Computed values

formula & symmetry & case & theory & remark & result \\
\hline
amorphous oxide of In and Zn in the atomic ratio 1:1 & - & O atom (of a hydroxyl; neighbours Zn at 2.06 Å (which has 4 O), In at 2.28 Å (6 O), In at 2.29 Å (6 O); H at 0.972 Å; 0.97 Å from the defect) at interstitial H (charge +1; as a hydroxyl; nearest metals Zn at 2.5 Å, In at 2.6 Å, In at 2.6 Å, Zn at 2.6 Å and Zn at 2.9 Å), convolved with a 1 eV broadening function, energies calibrated on the observed peak of ZnO & r2SCAN with half a core hole & such values missed their lab check; a learned potential made the glass; includes a lasting rearrangement of the glass & O K-edge XANES onset energy at σ = 0.25 Mb 533.59 eV; center of mass of the O K-edge XAS spectrum between 528 and 548 eV 539.77 eV; O K-edge XANES peak energy (peak 1 of 2) 536.7 eV; energy of the 2nd of 2 peaks in the O K-edge XANES 538.9 eV \\
the gas-phase addition MoOF4 + BH3 → MoH(BH2O)F4 & - & - & PW6B95-D3(BJ)//ωB97X-D3(BJ) & not checked against measurements; a species has a lower, rearranged form & ΔrH(298 K) 2.6 kJ/mol \\
titanium monosilicide (TiSi) & No. 62 & self-supporting film (orientation (001), thickness 0.75 nm), [010] transport at 300 K, slab of 12 atomic layers, each face cut at a mixed Si–Ti layer 1.13 Å above the next such layer & DFT-r2SCAN & not checked against measurements; very sensitive to the Fermi level & ballistic conductance per width G/W at -0.2 eV relative to the Fermi level 5.46 G₀/nm; ballistic conductance per width G/W at -0.1 eV relative to the Fermi level 4.49 G₀/nm; ballistic conductance per width G/W at +0.1 eV relative to the Fermi level 2.50 G₀/nm; ballistic conductance per width G/W at +0.2 eV relative to the Fermi level 3.51 G₀/nm \\
an isolated pair of neutral Ga and Bi atoms & - & lowest electronic state found, relative to the separate atoms & scalar-relativistic CCSD(T) & not checked against measurements & energy relative to the separated atoms at R = 0.8 Å 571.9 eV; energy relative to the separated atoms at R = 0.9 Å 350.2 eV; energy relative to the separated atoms at R = 1 Å 215.7 eV \\
one Zn atom on free-standing monolayer 1H-WS2 with a vacancy of one W and three of its S neighbours (cut from the upper face) & - & at the transition state for passing through & r2SCAN+rVV10 & - & out-of-plane position relative to the sheet center plane -0.38 angstrom; Bader partial charge of zinc 0.69 e; local magnetic moment on the Zn atom from Hirshfeld partitioning 0.00 μB; total spin moment of the cell 0 μB; shortest zinc–sulfur distance 2.21 angstrom; shortest zinc–tungsten distance 2.98 angstrom \\
gaseous SiFI⁻ & - & doublet, anion of: fluoroiodosilylene & ωB97X-D3(BJ) & - & Si–F distance 1.672 angstrom; Si–I distance 2.646 angstrom; θ_F-Si-I 97 degrees \\
amorphous In-Ga-Zn-O (In:Ga:Zn = 2:1:3) & - & Zn atom (bonded to 4 O; 3.58 Å from the defect) at interstitial H (charge +1; as a hydroxyl; nearest metals Ga at 2.4 Å, In at 2.6 Å, In at 2.7 Å, In at 2.8 Å and In at 3.1 Å) & DFT-r2SCAN & not checked against measurements; a learned potential made the glass; without the cell's charged background, about 0.2 eV higher per unit of positive charge; with the core hole its sign may differ & Zn 1s XPS binding energy shift (initial-state approximation) referenced to the mean of all Zn sites in the defect-free film 0.44 eV; initial-state chemical shift of the Zn 1s XPS binding energy from the same atom's defect-free value 0.21 eV \\
Si-site As at the (113) twin boundary in the C54 phase of TiSi₂ & - & 0.72 nm² of boundary area per solute atom, cell axes in order of increasing length a, b, c & RPBE & not checked against measurements; the fracture surfaces are metastable & Rice-Wang strengthening energy per solute atom (positive = strengthening, negative = embrittling), solute in its most stable site on either fracture surface -0.97 eV \\
amorphous In-Ga-Zn oxide (In:Ga:Zn = 2:3:1) & - & O atom (bonded to 1 In, 1 Ga and 1 Zn; 3.45 Å from the defect) at interstitial H (charge -1; as H on metal; nearest metals Zn at 1.6 Å, Ga at 2.6 Å, Ga at 2.7 Å, Ga at 3.1 Å and Ga at 3.1 Å) & HSE06 on r2SCAN geometries & such values missed their lab check; a learned potential made the glass; usually not the lowest form at this charge; the sign means little, as η is near 1 & electric quadrupole coupling constant C_Q of the O-17 nucleus -4.78 MHz \\
polar orthorhombic (Pca21) HfO₂ with Si on 6.25% of the cation sites & - & ε_biax = +1%, (111) film, one Hf₃₀Si₂O₆₄ SQS, monodomain, axes: 1 long, 3 along P (P = 0 in fluorite) & r2SCAN+rVV10 & not checked against measurements & piezoelectric coefficient e33 -2.23 C/m²; piezoelectric coefficient e31 -3.06 C/m²; piezoelectric coefficient e32 -1.73 C/m²; piezoelectric coefficient e15 -0.75 C/m²; piezoelectric coefficient e24 0.73 C/m² \\
wurtzite Al0.67Sc0.33N with B on 8.33% of the cation sites & - & (0001) film at +3% biaxial strain, one quasi-random Al28Sc16B4N48 cell, single domain & DFT-PBEsol & not checked against measurements; functionals disagree widely & piezoelectric coefficient e33 3.97 C/m² \\
Si(OH)₃⁺ + F + 2e⁻ channel in electron ionization of gaseous SiF(OH)₃ & - & - & r2SCAN-D4//ωB97X-D3(BJ) & not checked against measurements & thermochemical onset at 0 K 13.70 eV \\